Simulation summary

cation-terminated In₀.₅Ga₀.₅As(001) capped with Al₂O₃, O atom (bonded to 3 Al at 1.78 to 1.91 Å; 2.8 Å from the defect's centre; 4.1 Å into the amorphous Al2O3 from the interface) at an O vacancy (charge +2; 5.8 Å into the amorphous Al2O3 from the interface) in a stack; HSE06 ΔSCF (remark: atoms' shifts narrowly missed their lab check; one small model of the interface; the alloy is an ordered stand-in; atoms move off their sites); core-level shift (CLS) of O 1s from its mean binding energy inside the pristine (defect-free) amorphous Al₂O₃ -0.05 eV
substitutional Mg on one Si site 0.5 Å below the Si-terminated (112) surface of tetragonal WSi₂; BEEF-vdW on rescaled rev-vdW-DF2 geometries (remark: the same calculation in rev-vdW-DF2 missed its lab check on pure metals); substitution energy of Mg for Si relative to bulk Mg and bulk Si -0.07 eV; segregation energy relative to the equivalent site 4.4 Å below the surface (negative if this site is favored) -1.60 eV
Al₂SiO₅ (amorphous), reaction Si-O + HF → Si-F + H-O of one molecule with one Si-O bond, for one representative 1.63 Å Si–O bond, attacked Si coordinated by 4 O, leaving O by 2 Si, Si–O–Si angle 170°; r2SCAN+rVV10 (remark: a learned potential made the glass; other bonds change too; the highest of 2 saddles; rough, as the saddle's unstable mode wasn't resolved); change in zero-point energy from the isolated gas molecule and empty glass to the transition state 0.09 eV
loss of one H atom from adsorbed SiHF to the surface, forming SiF* and H*, on Si-terminated MoSi₂(112) in the tetragonal phase; RPBE//rev-vdW-DF2 (remark: not checked against measurements; the surface itself rearranges); ΔEr (each adsorbed species calculated separately) -0.17 eV
hydroxylated m-ZrO₂(1̄11) (4.5 bridging OH nm⁻²), etch step *Zr + *OH + HCl(g) + H2O(g) → *Zr-Cl + H2O(g) + H2O(g) (HCl turning OH into H2O, with H2O as the proton's relay), A = 1.33 nm² per surface cell; ωB97M-V//r2SCAN+rVV10 (remark: not checked against measurements; a better way to the gas may need less); energy to desorb both gaseous products 2.38 eV
ZrN (space group Fm-3m), Cl migration by the interstitial mechanism, at rest Cl takes a site of N and pushes that atom out; PBEsol + harmonic transition-state theory on rescaled r2SCAN geometries and vibrations (remark: not checked against measurements; the small cell strains the interstitial, raising its energy; the small cell strains the saddle, raising its energy; most of the impurity would be trapped at vacancies, so a measured diffusivity would be lower); log₁₀[D(100 °C)/(m² s⁻¹)] -36.6; log₁₀[D(400 °C)/(m² s⁻¹)] -23.5; log₁₀[D(800 °C)/(m² s⁻¹)] -17.4; effective activation energy of diffusivity, −kB d(ln D)/d(1/T), at 400 °C 2.18 eV; log10 of the diffusion pre-exponential factor D0 (m²/s) at 400 °C -7.1
a shorted capacitor of wurtzite Al0.67Sc0.33N (0001) between Si-ended CoSi2(111) electrodes, 8 cation planes thick, ordered alloy with zigzag chains of the rarer cation, fluorite-type CoSi2 strained to fit the film, abrupt single-domain model, polarized from bottom to top, with one N moved from the film's outermost layer into the electrode at the bottom interface, one per 83 Å², neutral cell, planes counted from the interface that the polarization points away from; r2SCAN+rVV10 (remark: not checked against measurements; an electrode reconstructed); out-of-plane polar offset Δz(cation–anion) at cation plane 7 0.50 Å; out-of-plane polar offset Δz(cation–anion) at cation plane 8 0.55 Å
[Au(CH₄N₂S)₂]⁺ in aqueous solution, linear, singlet, ligand bound by 2 S; ligand, in any protonation state: thiourea; B3LYP-D4/C-PCM with 12 explicit outer waters; average distance between Au and the ligand's coordinating S 2.336 Å; total number of HBs donated to the outer solvating waters 4; total number of HBs accepted from the outer solvating waters 2
Si3N4 (space group P63/m), β-Si3N4-type structure, in uniaxial strain normal to (0001), lateral lattice held; DFT (r2SCAN); Cauchy stress at 1.2% tensile strain 6.70 GPa; Cauchy stress at 3% tensile strain 15.7 GPa; Cauchy stress at 6% tensile strain 28.9 GPa; Cauchy stress at 9% tensile strain 39.4 GPa; Cauchy stress at 12% tensile strain 47.8 GPa; Cauchy stress at 15% tensile strain 54.0 GPa
a-In₂O₃, O atom (bonded to 4 In; to 3 In without the defect; 2.56 Å from the defect) at interstitial H (charge -1; as H on metal; nearest metals In at 1.9 Å, In at 2.0 Å, In at 2.8 Å, In at 2.8 Å and In at 3.1 Å); HSE06 on r2SCAN geometries (remark: such values missed their lab check; a learned potential made the glass; usually not the lowest form at this charge; includes a lasting rearrangement of the glass); C_Q(¹⁷O) 4.00 MHz
near-interfacial V_O in an amorphous HfO₂/InGaZn₄O₇ bilayer, both layers amorphous, 3-coordinated site (all Hf) in amorphous HfO₂, 4.3 Å away from interface 1; TASK (remark: one site in one model; shallow levels aren't counted; a lower structure may be missing); q for E_VBM ≤ EF ≤ E_CBM in a-InGaZn₄O₇ 2 e
Si(110)–SiO₂ interface, Si atom (bonded to 3 Si at 2.36 to 2.49 Å; 2.1 Å from the defect's centre; 7.0 Å into the Si from the interface) at a Si vacancy (charge 0; 6.7 Å into the Si from the interface) in a stack; PBEsol ΔSCF on HSE06 geometries (remark: atoms' shifts narrowly missed their lab check; one small model of the interface; the frozen core made Si's shifts 12% too large in test molecules); defect-induced shift in the Si 2p binding energy of the same atom 0.00 eV; Si 2p ΔBE, initial-state part (with defect minus without, same atom) 0.43 eV; final-state (screening) contribution to the Si 2p binding energy shift relative to the same atom in the defect-free structure -0.43 eV
bare Cu(110), recoil ejection of Cu from the surface, kick along the outward normal to the Cu atom, which has 7 Cu-Cu bonds to the surface and is outermost, 0.72 nm² cell at 0 K; RPBE on r2SCAN geometries (remark: the same calculation in r2SCAN missed its lab check on differences between elements' cohesive energies); energy cost of removing a neutral copper atom with all atomic positions fixed 3.17 eV
the gas-phase dissociation HfCl3(NMe2) → HfCl2(NMe2) + Cl; r2SCAN-D4//ωB97X-D3(BJ) (remark: not checked against measurements); bond dissociation energy at 0 K 5.29 eV
one Cl atom on free-standing pristine hexagonal bilayer SiO2; rev-vdW-DF2 on r2SCAN+rVV10 geometries (remark: r2SCAN+rVV10 missed the one such barrier measured; the atom probably desorbs more easily than it passes; partly strain, at r2SCAN+rVV10's lattice constant); activation barrier for migration from the landing site through the 2D layer 0.61 eV; barrier to pass through the sheet from its deepest site 0.75 eV
amorphous In-Ga oxide (In:Ga = 1:1), In atom (with a share of the trapped electrons; neighbours O at 2.17, 2.21, 2.23 and 2.29 Å; nearest metal In at 2.87 Å; 1.83 Å from the defect) at an O vacancy (charge 0; the missing O was bonded to 2 In and 1 Ga; nearest metals In at 1.6 Å, In at 1.8 Å, Ga at 2.2 Å, Ga at 3.6 Å and Ga at 3.7 Å); DFT (r2SCAN) (remark: a learned potential made the glass); gain ΔNs in sphere-integrated s-state occupation, referenced to the same atom in the defect-free system 0.11